crystal  case  theory  remark  result
amorphous InGaZnO4  O atom (bonded to 2 In and 1 Ga at 1.87 to 2.24 Å), defect-free, quenched sample 3  DFT-r2SCAN  such values missed their lab check; a learned potential made the glass  C_Q (e²qQ/h) of ¹⁷O 5.88 MHz; asymmetry η$_Q$ of the quadrupole coupling tensor 0.33
amorphous ternary oxide containing indium and gallium in a mole ratio of 1 to 1  O atom (bonded to 2 In and 1 Ga; 2.02 Å from the defect) at an O vacancy (charge +2; the missing O was bonded to 4 In; nearest metals In at 2.1 Å, In at 2.2 Å, In at 2.5 Å, In at 2.7 Å and Ga at 3.7 Å)  DFT-r2SCAN  such values missed their lab check; a learned potential made the glass  C_Q (e²qQ/h) of ¹⁷O 5.92 MHz; asymmetry η$_Q$ of the quadrupole coupling tensor 0.13
amorphous ternary oxide containing gallium and zinc in a mole ratio of 1 to 5  O atom (bonded to 1 Ga and 3 Zn; 2.98 Å from the defect) at an O vacancy holding one H (charge -1; as H on metal; the missing O was bonded to 4 Zn; nearest metals Zn at 1.4 Å, Zn at 1.6 Å, Zn at 1.8 Å, Zn at 2.2 Å and Zn at 3.6 Å)  HSE06 on r2SCAN geometries  such values missed their lab check; a learned potential made the glass; metals trap two of the electrons, and in HSE06 such forms are almost never as stable as charge +1  C_Q (e²qQ/h) of ¹⁷O -3.49 MHz